Computed values

HSE06 gives W_Ga accompanied by added H near the interface of an a-SiO₂ layer on a-InGaZnO₄ (model #2) (within non-crystalline InGaZnO₄, 2.5 Å from interface no. 1) (remark: one site in one model; includes a wider rearrangement of the stack; the passivant doesn't stay bonded at the defect; binding against interstitial H probably comes from the glass's unlike sites, not an attraction; an unsure charge correction; its depth differs with its charge; not checked against measurements) a H dissociation energy to interstitial H 5.0 Å into a-InGaZnO₄, EF at mid-gap of a-InGaZnO₄ of 0.72 eV.